Computed values

[HSE] Ba3Bi2Te2S4 (R-3m): calculated electronic band gap = 1.2 eV